Calculated properties

crystal; space group; case; functional; effective mass of electrons [mₑ]
Cd7S5Se2; R3m, rhombohedral; +2% [1-100] uniaxial strain; PBEsol; 0.09
zinc blende boron antimonide; -; -; PW91; 0.33
Al2InGaO6; R3, rhombohedral; +2% equibiaxial strain in (0001); PBE; 0.28
TlGaF4; I-4m2, tetragonal; -; LDA; 0.50